Simulation summary

When SrPdAl<sub>4</sub> (Pmma) is calculated with DFT-r2SCAN, the formation energy is -0.48 eV per atom.
When ZnCoMnF<sub>6</sub> (P-31c) is calculated with r2SCAN+U, the formation energy is -2.62 eV per atom.
We ran r2SCAN+rVV10 on La5Se5S (C2/m) and found that its formation energy is -2.30 eV per atom.
We ran DFT-r2SCAN on SrMg<sub>2</sub>Au<sub>3</sub> (Cmcm) and found that its formation energy is -0.63 eV per atom.
When RbScGeTe3 (P21/m) is calculated with r2SCAN+rVV10, the formation energy is -1.01 eV per atom.
We ran r2SCAN+rVV10 on Ga<sub>2</sub>GeAt<sub>6</sub> (R3) and found that its formation energy is -0.28 eV per atom.
When BaCu<sub>2</sub>Ga (Pmmn) is calculated with DFT-r2SCAN, the formation energy is -0.24 eV per atom.
When RbV(SO4)2 (P-3) is calculated with r2SCAN+U, the formation energy is -1.98 eV per atom.
When CaYMn2O6 (Pmc21) is calculated with r2SCAN+U, the formation energy is -2.81 eV per atom.
We ran DFT-r2SCAN on HfPtZn<sub>2</sub> (Cmcm) and found that its formation energy is -0.68 eV per atom.
When SrYGa3 (Cmcm) is calculated with DFT-r2SCAN, the formation energy is -0.64 eV per atom.
We ran DFT-r2SCAN on Sr<sub>3</sub>Pd<sub>8</sub>Pt (R-3m) and found that its formation energy is -0.58 eV per atom.